Q: What does a dielectric-dependent hybrid + SOC give for the junction between BaTiO3 and Ba0.5Sr0.5HfO3 (substrate: Ba0.5Ca0.5HfO3(001)) (remark: this method failed a lab check: barrier for electrons)?
A: The CBO (Ba0.5Sr0.5HfO3 relative to BaTiO3) is 2.128 eV.

Q: What does HSE06 + SOC give for the junction between AlAs0.9375Sb0.0625 and GaAs0.875Sb0.125 (substrate: GaAs(001))?
A: The CBO (GaAs0.875Sb0.125 relative to AlAs0.9375Sb0.0625) is -0.087 eV, the VBO (AlAs0.9375Sb0.0625 relative to GaAs0.875Sb0.125) is -0.634 eV, the theoretical Eg(AlAs0.9375Sb0.0625) is 1.778 eV and the theoretical Eg(GaAs0.875Sb0.125) is 1.057 eV.

Q: What does HSE06 + SOC give for the junction between Al0.75Ga0.25As0.4375P0.5625 and In0.0625Al0.9375As (substrate: GaAs(001))?
A: The CBO (In0.0625Al0.9375As relative to Al0.75Ga0.25As0.4375P0.5625) is 0.157 eV, the VBO (Al0.75Ga0.25As0.4375P0.5625 relative to In0.0625Al0.9375As) is -0.114 eV, the theoretical Eg(Al0.75Ga0.25As0.4375P0.5625) is 1.881 eV and the theoretical Eg(In0.0625Al0.9375As) is 1.923 eV.

Task: estimate the a dielectric-dependent hybrid + SOC result for the junction between SrSn0.5Ti0.5O3 and BiAl0.25Lu0.75O3 (substrate: SrSn0.5Ti0.5O3(001)) (remark: this method failed a lab check: barrier for electrons).
Answer: CBO (BiAl0.25Lu0.75O3 relative to SrSn0.5Ti0.5O3) -0.750 eV